Calculated properties

Hf2TiNiPd3As4 (space group Pm) was studied in DFT (r2SCAN), where its per-atom electron population of the occupied Hf(5d) states equals 3.0, its occupied Hf 5d band centre relative to EF equals -3.27 eV, its per-atom electron population of the occupied Ti(3d) states equals 2.9, its occupied Ti 3d band centre relative to EF equals -2.26 eV, its per-atom electron population of the occupied Ni(3d) states equals 8.9 and its occupied Ni 3d band centre relative to EF equals -2.10 eV.
Mg2AgSn2 (space group Cmmm) was studied in DFT (r2SCAN), where its lightness in the CIE L*a*b* color space equals 94, its CIELAB a* equals 1, its b* value equals 4 and its C* (CIELAB color) equals 4.
Sr6AlMo3O14 (space group C2) was studied in r2SCAN+U, where its average volume per atom equals 13.2 A^3/atom.
Within DFT (r2SCAN), Pu (space group P63/mmc) is found to have a real permittivity ε′ at 633 nm of -12 and an imaginary dielectric function ε2(633 nm) of 31.
Within DFT (r2SCAN), BaSr4Ti5O15 (space group P4/mmm) is found to have an average volume of barium atoms by Bader partitioning of 20.0 Å3, an average volume of strontium atoms by Bader partitioning of 15.5 Å3, an average volume of titanium atoms by Bader partitioning of 6.7 Å3 and an average volume of oxygen atoms by Bader partitioning of 12.4 Å3.
CaMg3Zn (space group P21/m) was studied in DFT (r2SCAN), where its zz component of the Ca electric-field-gradient tensor in its principal axis system equals 1.51 ×10²¹ V/m², its Ca-site field-gradient asymmetry parameter equals 0.19, its magnitude of the Ca quadrupole coupling constant equals 1.49 MHz, its highest-frequency Ca NQR line equals 0.317 MHz, its zz component of the Zn electric-field-gradient tensor in its principal axis system equals -1.20 ×10²¹ V/m² and its Zn-site field-gradient asymmetry parameter equals 0.44.
Sr2Ag3Zn4Al (space group P-4m2) was studied in DFT (r2SCAN), where its ρλ product along the least favorable axis equals 23.0 ×10⁻¹⁶ Ω m².
SrCa3Pt (space group Cm) was studied in DFT (r2SCAN), where its per-atom electron population of the occupied Pt(5d) states equals 9.5 and its occupied Pt 5d band centre relative to EF equals -3.07 eV.
KCuPaS3 (space group Cmcm) was studied in DFT (r2SCAN), where its Pa-projected spin moment magnitude from a calculation with spin-orbit coupling equals 0.84 μ_B.
Ca2SnBi6 (space group C2/m) was studied in r2SCAN+rVV10, where its bulk modulus equals 37 GPa.
Within hybrid DFT (HSE06), Rb2AgAsS4 (space group P-1) is found to have a calculated Eg^dir of 2.72 eV and a bandgap calculated with spin–orbit coupling (SOC) of 2.67 eV.
Within DFT (r2SCAN), CuCo3S8 (space group R-3) is found to have an average volume per atom of 14.5 A^3/atom.
ScCu4Al (space group F-43m) was studied in DFT (r2SCAN), where its average volume of scandium atoms by Bader partitioning equals 10.7 Å3, its average volume of copper atoms by Bader partitioning equals 14.2 Å3 and its average volume of aluminum atoms by Bader partitioning equals 14.2 Å3.
AgCd3PS6 (space group Cc) was studied in DFT (r2SCAN), where its splitting of the top two valence bands equals 0.00 eV.
UNpBr6 (space group C2/m) was studied in r2SCAN+rVV10 shifted to the HSE06 gap, where its calculated optical absorption onset relative to Eg equals 0.03 eV, its lowest photon energy with direct absorption coefficient α_dir ≥ 10 μm⁻¹ equals 3.22 eV, its linear absorption coefficient (direct transitions, 589 nm) equals 0.00 per μm and its photovoltaic efficiency limit of a 0.5 μm film from direct optical transitions equals 9.1 %.
Within DFT (r2SCAN), RbNpN2 (space group C2/m) is found to have a Np–N nearest-neighbor distance of 1.98 Å and a Rb–N nearest-neighbor distance of 3.05 Å.
Ta3Nb2W (space group Imma) was studied in DFT (r2SCAN), where its stiffness matrix element C11 equals 282 GPa, its stiffness matrix element C12 equals 162 GPa, its stiffness matrix element C13 equals 183 GPa, its stiffness matrix element C22 equals 295 GPa, its stiffness matrix element C23 equals 160 GPa and its stiffness matrix element C33 equals 283 GPa.
Cs2CrI4 (space group I4/mmm) was studied in r2SCAN+U+rVV10, where its magnitude of the Cr quadrupole coupling constant equals 8.79 MHz and its highest-frequency Cr NQR line equals 4.40 MHz.
Sr2Cr2O7 (space group C2/m) was studied in r2SCAN+U, where its splitting between the top valence band and the next same-spin band equals 0.01 eV.
Within DFT (r2SCAN), Pd2AsO6 (space group P42/mnm) is found to have an average volume of palladium atoms by Bader partitioning of 11.2 Å3, an average volume of arsenic atoms by Bader partitioning of 6.6 Å3 and an average volume of oxygen atoms by Bader partitioning of 10.8 Å3.
Within DFT (r2SCAN), Hf3V8Mo (space group P3m1) is found to have a nearest-neighbour spacing d(V–V) of 2.49 Å, a V–Mo nearest-neighbor distance of 2.87 Å and a Hf–V nearest-neighbor distance of 2.89 Å.
TaVC (space group P3m1) was studied in DFT (r2SCAN), where its D(EF) with spin-orbit interaction equals 0.28 per eV per atom and its cohesive energy with SOC equals 7.17 eV/atom.
Within DFT (r2SCAN), Sr2Au3Sb (space group Fmmm) is found to have a formation energy per atom of -0.86 eV/atom.
Ti3Fe2Ru (space group P4/mmm) was studied in DFT (r2SCAN), where its modulus of rigidity equals 99.1 GPa, its E-modulus equals 247 GPa, its Poisson's ratio σ equals 0.24, its ρ equals 7.33 g/cm^3, its K equals 160 GPa and its universal anisotropy index A^U equals 0.29.
Within DFT (r2SCAN), C9H8BrN3O (space group P-1) is found to have a r2SCAN band gap before spin-orbit correction of 3.38 eV.
C12H10Cl2HgN4 (space group P-1) was studied in r2SCAN+rVV10, where its modulus of rigidity equals 5.4 GPa, its E-modulus equals 14.3 GPa, its Poisson's ratio σ equals 0.33, its ρ equals 2.43 g/cm^3, its K equals 13.9 GPa and its universal anisotropy index A^U equals 4.8.
Ba2MgIn2Sb4 (space group C2/m) was studied in r2SCAN+rVV10, where its Ba 5d PDOS at EF (states/eV/Ba atom) equals 0.17, its In 5s PDOS at EF (states/eV/In atom) equals 0.13, its In 5p PDOS at EF (states/eV/In atom) equals 0.18, its Sb 5s PDOS at EF (states/eV/Sb atom) equals 0.023 and its Sb 5p PDOS at EF (states/eV/Sb atom) equals 0.18.
Within DFT (r2SCAN), La3Rh7P4 (space group C2/m) is found to have a Drude plasma energy ħΩ_p of 2.30 eV, an rms band velocity at the Fermi level of 2.29 ×10⁵ m/s, a ρλ of 23.3 ×10⁻¹⁶ Ω m², a lowest free-carrier plasma energy of 2.24 eV, a Drude plasma energy (maximum over directions) of 2.43 eV and a resistivity × MFP along the best axis of 19.9 ×10⁻¹⁶ Ω m².
Within r2SCAN+rVV10, CaI2·6H2O (space group P321) is found to have an electron mass m* in the basal (ab) plane of 0.37 m_0 and an electron m* (∥ c) of 0.43 m_0.
Within DFT (r2SCAN), Mg4Rh2Ag (space group R-3m) is found to have a volume-normalised absorption cross-section of a small spherical particle in water over 400–700 nm of 23 μm²/μm³ and a volume-normalised absorption cross-section of a small spherical particle in water over 700–1350 nm of 4.4 μm²/μm³.
CuTa4Te4Se4 (space group F-43m) was studied in DFT (r2SCAN), where its volume-normalised absorption cross-section of a small spherical particle in water over 400–700 nm equals 8.0 μm²/μm³ and its volume-normalised absorption cross-section of a small spherical particle in water over 700–1350 nm equals 9.8 μm²/μm³.
K3LiHf2S6 (space group C2/m) was studied in hybrid DFT (HSE06), where its calculated Eg^dir equals 3.26 eV, its bandgap calculated with spin–orbit coupling (SOC) equals 2.96 eV and its calculated minimum vertical band gap in the presence of SOC equals 3.26 eV.